At the HISS level, a two-dimensional (2D) nanosheet of Ga2Mg2S5 (double layer, interlayer rotation 180°, S–S eclipsed across the interface) shows an ionization energy of 6.5 eV.
According to DFT (LDA), a two-dimensional (2D) nanosheet of SiS2 (silicon(IV) sulfide) (bilayer, 180° twist, S above subsurface S) has an ionization energy of 6.6 eV.
According to TASK, a sheet of NiO2 has an ionization energy of 8.6 eV.
At the rVV10 level, a sheet of Te2As2S (two layers, parallel, Te over Te) shows an ionization energy of 5.0 eV.
At the DFT (LDA) level, a sheet of SnAt2 shows an ionization energy of 5.6 eV.
At the rev-vdW-DF2 level, a sheet of PbAt2 (two layers, parallel, At over Pb) shows an ionization energy of 5.9 eV.
According to PBEsol+D3, a sheet of CdBr2 (two layers, turned 180°, Br over Br) has an ionization energy of 7.3 eV.
At the mBEEF level, a two-dimensional (2D) nanosheet of BSe (boron monoselenide) (double layer, interlayer rotation 180°, Se–Se eclipsed across the interface) shows an ionization energy of 6.0 eV.
According to r2SCAN+D3(BJ), a two-dimensional (2D) nanosheet of HgSe2Sn (180°-twisted bilayer, Se-on-Sn stacking) (remark: doubtful) has an ionization energy of 4.2 eV.
At the HSE06@PBE level, a sheet of In2SeS (two layers, parallel, S over Se) (remark: doubtful) shows an ionization energy of 6.1 eV.
According to TASK, a two-dimensional (2D) nanosheet of Bi2Pb2S5 (two monolayers in the same orientation, sulfur above bismuth) has an ionization energy of 6.3 eV.
According to rev-vdW-DF2, a two-dimensional (2D) nanosheet of S2Sb2Te (two monolayers in the same orientation, sulfur above tellurium) has an ionization energy of 5.9 eV.
According to TASK, a two-dimensional (2D) nanosheet of FI2La (two monolayers in the same orientation, iodine above lanthanum) has an ionization energy of 7.0 eV.